Q: What does ωB97M-V//ωB97X-D3(BJ) give for gaseous ZrCl4(PMe3) (name: tetrachloro(trimethylphosphine)zirconium) (remark: not checked against measurements)?
A: The vertical IE is 9.45 eV, the IE_ad is 8.46 eV, the vertical EA is 0.94 eV, the adiabatic electron affinity is 1.42 eV and the anion vertical detachment energy is 1.77 eV.

Q: What does PBE0-D3(BJ)//ωB97X-D3(BJ) give for the gas-phase dissociative electron attachment e⁻ + MgCl(NHtBu) → MgCl⁻ + NHtBu (remark: not checked against measurements)?
A: The thermochemical threshold at 0 K is 1.58 eV.

Task: estimate the r²SCAN+rVV10//rev-vdW-DF2 result for an adlayer of C2H5 on Al-terminated γ-TiAl(110) (1.37 nm² cell) (remark: not checked against measurements; the surface itself rearranges; the slab's lower magnetic state isn't used).
Answer: mean formation energy per adsorbate at 2.2 per nm², against CH4(g) and H2(g) 1.32 eV, mean formation energy per adsorbate at 2.9 per nm², against CH4(g) and H2(g) 1.30 eV, mean formation energy per adsorbate at 3.7 per nm², against CH4(g) and H2(g) 1.31 eV, mean formation energy per adsorbate at 4.4 per nm², against CH4(g) and H2(g) 1.31 eV, mean formation energy per adsorbate at 5.1 per nm², against CH4(g) and H2(g) 1.33 eV and mean formation energy per adsorbate at 5.8 per nm², against CH4(g) and H2(g) 1.34 eV

Q: What does RPBE give for Ti solute at the Σ7(321)[-111] STGB of fcc Cu (one solute atom per 0.96 nm²) (remark: the same calculation in r2SCAN missed its lab check)?
A: The minimum segregation energy over all sites, relative to a substitutional site in bulk Cu (negative if bound) is -0.47 eV.